{"compound": "orthorhombic CaScO4B", "space_group": "Pnma", "system": "(110) face, a half-occupied layer of O termination above O", "method": "r2SCAN meta-GGA", "depth of empty surface states below the conduction band minimum [eV]": 0.35, "mean tensile surface stress (τ11 + τ22)/2 [N/m]": 0.4}
{"compound": "GdFeO3-type VYO3", "system": "(100) face, 2 O termination above Y, from the bulk band edges", "method": "r²SCAN+U", "IP [eV]": 4.2}
{"compound": "rock-salt BaTe", "space_group": "Fm-3m", "system": "Te vacancy defect", "method": "r²SCAN+rVV10 with HSE06 band edges", "remark": "further charges may be stable", "PL band width W(300 K) for electron capture by the +2 state [eV]": 0.32}
{"compound": "CdAlAsSe", "space_group": "R3m", "system": "neutral As vacancy, As-rich", "method": "r²SCAN+rVV10", "formation enthalpy [eV]": 4.0}
{"compound": "4H-SiC", "system": "complex formed by a F substitutional on C and a N interstitial", "method": "HSE06 hybrid DFT", "remark": "F_C–N_i can rearrange into a lower defect; shallow levels aren't counted", "lowest stable q [e]": 1}
{"compound": "monoclinic MnCoNiTe3", "space_group": "P21/m", "method": "r²SCAN+rVV10", "enthalpy of formation [eV/atom]": -0.2}
{"compound": "hexagonal ScYO3", "space_group": "P63/mmc", "system": "(10-11) face, a half-occupied layer of Y termination above 2 O, from the bulk band edges", "method": "r2SCAN meta-GGA", "CBM depth below vacuum [eV]": 1.1}
{"compound": "monoclinic CdCu2GeSe2S2", "space_group": "C2", "system": "Cd vacancy defect, in the growth that favours it most", "method": "r²SCAN with HSE06 band edges", "charge-state 0 formation energy (EF at the VB maximum) [eV]": 2.06, "charge-state -1 formation energy (EF at the VB maximum) [eV]": 2.12, "charge-state -2 formation energy (EF at the VB maximum) [eV]": 2.33}
{"compound": "rhombohedral YTlTe2", "space_group": "R-3m", "system": "(0001) face, a half-occupied layer of Tl termination above Te, from the bulk band edges", "method": "r²SCAN+rVV10", "CBM depth below vacuum [eV]": 2.6}
{"compound": "rutile HfO2", "space_group": "P42/mnm", "system": "self-trapped hole", "method": "r2SCAN meta-GGA", "trapping energy E_trap [eV]": 0.31, "Et − Ev [eV]": 1.48, "lattice distortion energy [eV]": 1.17, "migration barrier [eV]": 0.18}
{"compound": "8H-ZnS", "space_group": "P63mc", "system": "Cu substitutional on Zn, site 2b at 1/3 2/3 0.12", "method": "HSE06 hybrid DFT", "(0/-1) acceptor level above the valence band [eV]": 1.09, "(0/-1) acceptor level below the conduction band [eV]": 2.30, "measured": "ZnS (phase not stated): defect level above the valence band = 1.3 eV (for Cu, acceptor, approximate)"}
{"compound": "trigonal ordered MgTe0.5S0.5", "space_group": "P3m1", "system": "Al substitutional on Mg, site 1b at 1/3 2/3 0.44, in the growth that favours it most", "method": "r²SCAN+rVV10 with HSE06 band edges", "defect formation energy at mid-gap [eV]": -0.35}